formula & space group & case & theory & remark & result & expt. \\
\hline
Pt3Ge & C2/m & at 12 GPa & DFT (PBEsol) & - & atomic volume 14.3 Å³/atom & - \\
ordered Ta0.5Nb0.5N & P-3m1 & +2.25% shear deformation between [1-100] and [0001] & DFT (PBE) & - & mean density of states in a window of roughly ±0.2 eV centred on E_F 0.204 states/eV per atom & - \\
Si2CGe & P-6m2 & P = 8 GPa & DFT-LDA & - & atomic volume 13.8 Å³/atom & - \\
diniobium pentoxide (Nb2O5) & I4/mmm & - & HSE06@PBE & - & computed bandgap energy 2.89 eV & Nb2O5 (phase not stated): band gap 3.48 eV \\
ordered TiPtS2Te1.5Se0.5 & - & 2D sheet & DFT (PBE) & doubtful & vacuum work function 4.59 eV & - \\
ordered SnS0.5Se0.5 & - & 2D sheet & HSE03 & doubtful: the k-points may have missed a band edge, or a crossing of bands & computed bandgap energy 1.27 eV & - \\
ordered CdSe0.5Te0.5 & P-4m2 & - & DFT (PBEsol) & - & enthalpy of formation -0.46 eV per atom & - \\
ScInN2 & R-3m & - & DFT (PBEsol) & - & computed direct gap E_g,dir 2.526 eV & - \\